First-principles data

Within HSE06, a pair made of Mg on the B site and a B vacancy defect in zinc-blende BN (charge -1, spin 1/2, about C1 symmetry, nucleus: N with 3 B at 1.48 to 1.51 Å, 2.8 Å from the atom with the most spin) (remark: the ground state is unsure) is found to have a ¹⁴N Fermi contact hyperfine constant of 22.8 MHz, a ¹⁴N anisotropic hyperfine constant b (A∥ = a + 2b) of 9.97 MHz, a ¹⁴N nuclear quadrupole coupling constant of -1.68 MHz, an asymmetry parameter η of 0.15, a spin density integrated over the atom's Voronoi cell of 0.179 electrons and an atomic s spin population ρs (PAW sphere) of 0.010 electrons.

Within r2SCAN on HSE06 geometries, C on N's site next to Y on Al's site in wurtzite AlN in P63mc (charge 0, spin 1/2, about C3v symmetry, nucleus: N with 4 Al at 1.92 to 1.95 Å and 1 Y at 2.98 Å, 5.2 Å from the atom with the most spin) (remark: in a test radical the isotropic part was over 25% off the all-electron value) is found to have a ¹⁴N Fermi contact hyperfine constant of 1.01 MHz and a ¹⁴N anisotropic hyperfine constant b (A∥ = a + 2b) of 0.40 MHz.

Within DD-PBE0 on HSE06 geometries, Ag on the Ga site in wurtzite GaN (charge +1, spin 3/2, about C3v symmetry, nucleus: N with 4 Ga at 1.93 to 1.96 Å, 4.93 Å from the atom with the most spin, mean of 6 alike) is found to have a ¹⁴N Fermi contact hyperfine constant of 0.86 MHz, a ¹⁴N anisotropic hyperfine constant b (A∥ = a + 2b) of 0.69 MHz, a ¹⁴N nuclear quadrupole coupling constant of 0.18 MHz and a spin density integrated over the atom's Voronoi cell of 0.036 electrons.